DFT results

crystal, symmetry, system, functional, DOS within ~0.2 eV of EF [states/eV per atom], strain energy per atom [meV/atom], average in-plane stress (tensile positive) [GPa]
WPtCu, "P4/nmm, #129", +2% biaxial strain in the (110) plane, WC, 0.467, 9.007, 4.674